Computed values

Crystal	Theory	Remark	Thermochemical threshold energy at 0 K [eV]
the gas-phase dissociative ionization e⁻ + SnH2(CO) → SnH2 + CO⁺ + 2 e⁻	r2SCAN-D4//ωB97X-D3(BJ)	not checked against measurements	14.45
I⁺ fragment ion production via e⁻ + CI4 → CI3 + I⁺ + 2e⁻ in the gas phase	PBE0-D3(BJ)//ωB97X-D3(BJ)	-	11.86
gas-phase dissociative ionization e⁻ + WO2Et2 → W(O)Et2⁺ (rearranged) + O + 2 e⁻	B2GP-PLYP-D3(BJ)//ωB97X-D3(BJ)	not checked against measurements	14.22
gas-phase electron–HfCl4(NH3) collision process yielding the HfCl3(NH3)⁺ fragment ion, a neutral Cl atom and 2 free electrons	PBE0-D3(BJ)//ωB97X-D3(BJ)	not checked against measurements	10.95